ordered PtTe$_{0.5}$S$_{1.5}$ [P$\bar{3}$m1] by r2SCAN+D3(BJ) (remark: doubtful: the cell and its end members may not have kept one structure) => energy of mixing from PtS2 and PtTe2 in the P-3m1 structure 32.20 meV/atom